DFT results

* amorphous In-Ga-Zn-O (In:Ga:Zn = 2:1:3), Zn atom (neighbours O at 1.96, 1.97, 2.02 and 2.06 Å; nearest metal Zn at 2.67 Å), defect-free, quenched sample 3: DFT-r2SCAN (remark: not checked against measurements; a learned potential made the glass) initial-state chemical shift of the Zn 1s binding energy from its mean in the defect-free film 0.41 eV
* diamond (C), V_{C}–N_{C} center, net spin 1 μB at charge 0 and 2 μB at charge -1: DD-r²SCAN (remark: may be a broken-symmetry spin state) (1−/0) level relative to the valence band maximum 2.81 eV, (1−/0) level's depth below the conduction band minimum 2.78 eV
* amorphous In-Ga-Zn-O (In:Ga:Zn = 2:1:2), H atom (neighbours Zn at 1.69 Å (which has 2 O), In at 1.84 Å (4 O); nearest O at 2.78 and 2.79 Å) at an O vacancy holding one H (charge 0; as H on metal; the missing O was bonded to 2 In and 1 Zn; nearest metals Zn at 1.8 Å, In at 2.2 Å, In at 2.3 Å, Zn at 2.9 Å and Ga at 3.5 Å): HSE06 on r²SCAN geometries (remark: a learned potential made the glass; it may ionize in a larger cell; this form is never the stable one in HSE06) spin-up minus spin-down s-electron count in the atomic PAW sphere 0.007 electrons
* Ni2Si (Pnma), dissolved Pt, rich limits set by the pure elements or spontaneous vacancies, ignoring other compounds: DFT-r2SCAN (remark: this method missed its lab check) equilibrium E_a for Ni-vacancy-assisted diffusion from the ground-state site, Ni-rich 2.32 eV, equilibrium E_a for Ni-vacancy-assisted diffusion from the ground-state site, Si-rich 1.53 eV
* amorphous In-Ga-Zn-O (In:Ga:Zn = 1:3:6), O atom (bonded to 1 In, 1 Ga and 2 Zn; 2.86 Å from the defect) at an O vacancy (charge +2; the missing O was bonded to 1 Ga and 2 Zn; nearest metals Zn at 1.8 Å, Ga at 2.4 Å, Zn at 2.5 Å, Zn at 2.7 Å and Ga at 2.8 Å): LAK on r²SCAN geometries (remark: such values missed their lab check; a learned potential made the glass; includes a lasting rearrangement of the glass) ¹⁷O quadrupolar coupling constant C_Q 4.27 MHz
* cyclo[CH2CH2CH2CH2CH2] adsorbed on Co/Si-terminated CoSi2(110): r²SCAN+rVV10//rev-vdW-DF2 (remark: the same calculation in rev-vdW-DF2 missed its lab check) adsorption energy E_ads (negative = bound) -0.60 eV, formation energy with CH4(g) and H2(g) as reference states 3.32 eV
* O vacancy near the interface of amorphous Al2O3 on monolayer WSe2, 3.8 Å into the amorphous Al2O3 from interface 2, at a site bonded to 3 Al: HISS (remark: one site in one model; one charge is only metastable; not converged with the cell's size; a lower structure may be missing; the same calculation in HSE06 missed its lab check) CTL (+2/+1) referenced to the VBM of single-layer WSe2 2.32 eV
* (0001) surface of β-Si3N4 bearing 6.0 NH2 and 6.0 NH per square nanometer, band of the Si-N stretch of NH2 bonded to Si (mixed with the motion of the slab's own bonds; one mode per cell) at the reacting site after the step N-HfCl3* + N2H4 → N-HfCl2(NHNH2)* + HCl (earlier: HfCl4 binds at N-H and loses Cl as HCl), 1.5 nm² cell: rev-vdW-DF2 (remark: not checked against measurements; the product may have lower forms) infrared intensity per cell for polarization perpendicular to the surface 11 km/mol